Calculated properties

MnNiP (P-62m, no. 189) ((0001) biaxial strain, ε = +3%) was studied in LDA, where its density of states within about 0.2 eV of the Fermi level equals 0.705 states/eV per atom, its spin polarisation near the Fermi level equals -64.59 %, its largest spin moment on one atom equals 2.094 μB, its energy relative to the unstrained cell equals 17.48 meV/atom and its mean in-plane stress, positive in tension equals 8.461 GPa.